First-principles data

Formula; Space group; Method; Remark; net magnetization [μ_B/atom]
AgCo2O4; Imma; r²SCAN+U; -; 0.14
W3Ni; P2_1/m; r²SCAN; -; 0.00
rutile MgF2; P4_2/mnm; r²SCAN+rVV10; -; 0.00
rhombohedral Y2Fe17N3; R-3m; r²SCAN; -; 2.02
SrTiCu; I4/mmm; r²SCAN; -; 0.06
Zr2GeO2; Cmcm; r²SCAN; -; 0.00
Sr12Co5FeGa6As6O18; C222; r²SCAN; -; 0.00
cubic BaBiO3; Fm-3m; r²SCAN; -; 0.00
FePtInO5; Pbam; r²SCAN+U; -; 0.00
Sr3HfO5; P-4n2; r²SCAN; -; 0.00
RbKAuBi; Pbcm; r²SCAN+rVV10; -; 0.00
Sn5Te4; P3m1; r²SCAN+rVV10; -; 0.00
La3Ag3Al2; P2_1/m; r²SCAN; the magnetic order is undecided; 0.05
BaSrPb2Sn2; P2/m; r²SCAN; -; 0.00
Ga3Se4; Cc; r²SCAN+rVV10; -; 0.00
SnSb2O7; Pnna; r²SCAN+rVV10; -; 0.00
Fe3NS2; C2; r²SCAN; -; 0.00
GaCrMoTe4; P-1; r²SCAN+rVV10; -; 0.00
Cu5FeRh6O13; P2_1; r²SCAN+U; -; 0.00
Ge2Si3Se5; P-1; r²SCAN+rVV10; -; 0.00
SnSe7; P-1; r²SCAN+rVV10; -; 0.00
Fe21Pd7N6; R-3; r²SCAN; -; 1.82
hexagonal FeSe; P6_3/mmc; r²SCAN; -; 0.00
ScIn3O6; P-1; r²SCAN; -; 0.00
Li4Ca2MgSi2N6; C2/m; r²SCAN; -; 0.00
SrAu4S3; Pnma; r²SCAN; -; 0.00
Na3MoN3; Cmc2_1; r²SCAN; -; 0.00
RhAs4; P21/c; r²SCAN+rVV10; -; 0.00
Li5AsO; Pna2_1; r²SCAN+rVV10; -; 0.00
SrAgNbO4; Cmc2_1; r²SCAN; -; 0.00
GaTi2SbO8; Immm; r²SCANh; -; 0.00
CuCoF3; P21/m; r²SCAN+U; the magnetic order is undecided; 0.60